Computed values

[PBE] InAlPAs (space group R3m), +6.75% shear strain between [1-100] and [0001]: energy relative to the unstrained cell = 10.21 meV/atom, shear stress = 1.912 GPa
[PBEsol] ordered Ge₀.₅Si₂.₅N₄ (space group Pm), -2% biaxial strain in the (001) plane: energy relative to the unstrained cell = 12.21 meV/atom, mean in-plane stress, positive in tension = -9.168 GPa
[PBE+D3(BJ)] LuNbP₂I₂ (space group Pm), +4.5% biaxial strain in the (100) plane: energy relative to the unstrained cell = 29.32 meV/atom, mean in-plane stress, positive in tension = 3.776 GPa
[PBE] KNbO3 (space group Pm-3m), -2.4% uniaxial strain along [111]: energy relative to the unstrained cell = 5.840 meV/atom, uniaxial stress, positive in tension = -5.892 GPa
[MACE-MPA-0+D3(BJ) (machine-learned potential)] Rb₂PtCl₄ (space group P4/mmm), +3% uniaxial strain along [110], other dimensions held: energy relative to the unstrained cell = 1.900 meV/atom, uniaxial stress, positive in tension = 0.611 GPa
[PBE+D3(BJ)] Pb2Zn3P2O2 (space group I4/mmm), -3.6% uniaxial strain along [100]: energy relative to the unstrained cell = 8.576 meV/atom, uniaxial stress, positive in tension = -4.723 GPa
[PBE] C54-TiSi₂, +2.4% uniaxial strain along [010]: energy relative to the unstrained cell = 7.060 meV/atom, uniaxial stress, positive in tension = 6.616 GPa
[PBE+D3(BJ)] SbGaSe₂Te (space group Cm), +3.6% uniaxial strain along [001], other dimensions held: energy relative to the unstrained cell = 7.071 meV/atom, uniaxial stress, positive in tension = 2.479 GPa
[PET-OMAD-S (machine-learned potential)] ordered Ga₀.₇₅In₀.₁₂₅Al₀.₁₂₅N (space group P4̄2m), -1% biaxial strain in the (001) plane: energy relative to the unstrained cell = 1.711 meV/atom, mean in-plane stress, positive in tension = -2.398 GPa
[LAK] ordered ZnS₀.₆Se₀.₂Te₀.₂ (space group Imm2), -0.5% biaxial strain in the (001) plane: energy relative to the unstrained cell = 0.395 meV/atom, mean in-plane stress, positive in tension = -0.430 GPa
[rigid-ion Morse (force field)] Li₈SnO₆ (space group R3̄), +2% biaxial strain in the (10-10) plane, other dimensions held: energy relative to the unstrained cell = 5.855 meV/atom, mean in-plane stress, positive in tension = 5.008 GPa
[LDA] Rb4Ca3CdCl12 (space group Im-3m), +0.75% uniaxial strain along [001]: energy relative to the unstrained cell = 0.266 meV/atom, uniaxial stress, positive in tension = 0.511 GPa
[r2SCAN+rVV10] TiS₂ (space group P3̄m1), +3% biaxial strain in the (0001) plane, other dimensions held: energy relative to the unstrained cell = 18.12 meV/atom, mean in-plane stress, positive in tension = 5.079 GPa
[PET-OMat-S (machine-learned potential)] MgAl (space group R3̄m), +1.5% uniaxial strain along [1-100]: energy relative to the unstrained cell = 1.004 meV/atom, uniaxial stress, positive in tension = 1.131 GPa
[r2SCAN] Cu2ZnSnS4 (space group I-4), -2.4% biaxial strain in the (001) plane, other dimensions held: energy relative to the unstrained cell = 13.20 meV/atom, mean in-plane stress, positive in tension = -4.521 GPa
[MACE-MPA-0 (machine-learned potential)] TaNb3N4 (space group C2), +1.5% shear strain between [100] and [001]: energy relative to the unstrained cell = 1.518 meV/atom, shear stress = 2.967 GPa